First-principles data

Within SevenNet-l3i5 (machine-learned potential), BaSrZrTiO6 [F-43m] (remark: doubtful: the cell and its end members may not have kept one structure) is found to have a ΔE_mix vs. R3m BaSrTi2O6 and R3m BaSrZr2O6 of 0.447 meV per atom.